First-principles data

r²SCAN+rVV10 predicts that Heusler Pd2MnSn has an E_form of -0.6 eV atom⁻¹.

DFT-r2SCAN gives Ti2FeRhSb2 [R3m] an E_form of -0.6 eV atom⁻¹.